DFT results

| compound | system | method | remark | result |
|---|---|---|---|---|
| tetragonal MnGa(001) deposited on monoclinic Ni3Sn4(001) | - | r2SCAN+rVV10 | - | work of interfacial separation 3.27 J m⁻²; shortest interatomic distance across the interface 2.56 Å |
| P-4m2 Ga2AsP(100) [zincblende (110)] on Fm-3m BaF2(111) | - | r2SCAN+rVV10 | - | work of interfacial separation 0.59 J m⁻²; shortest interatomic distance across the interface 1.92 Å; interface dipole Δ 1.86 eV |
| hexagonal AuSn(10-10) deposited on tetragonal Cu2HgGeS4(001) | - | r2SCAN+rVV10 | - | shortest interatomic distance across the interface 2.62 Å; interface dipole Δ -0.04 eV |
| tetragonal LaOCl(001) deposited on WSe2 monolayer | - | r2SCAN+rVV10 | this method missed its lab check | film electronic permittivity (out-of-plane) 3.95 |
| orthorhombic PbZrO3(001) (distorted by relaxation) deposited on fcc Cu(100) | - | r2SCAN+rVV10 | this method missed its lab check | film electronic permittivity (out-of-plane) 5.73 |
| Cr3Si on Si(001), with segregated H | - | r2SCAN with HSE06 band edges | this method failed its lab check | electron Schottky barrier 0.54 eV; hole Schottky barrier 0.58 eV |
| B-terminated aluminium diboride-type ZrB2(0001)–Cu3Au(111) interface | - | r2SCAN+rVV10 | - | work of separation (WoS) 3.87 J m⁻²; work of adhesion (capped at twice the metal surface energy) 3.26 J m⁻²; contact angle θ 0 degrees; separation between the metal and substrate slabs 1.83 Å |
| Sb_Si at the SiO2/Si(001) interface, interface model with a dimer | 1.69×10¹⁴/cm² | hybrid DFT (HSE06) | a nearly equal site gives another shift; an idealized interface; this method failed its lab check | dopant segregation energy (interface minus Si bulk) 0.01 eV |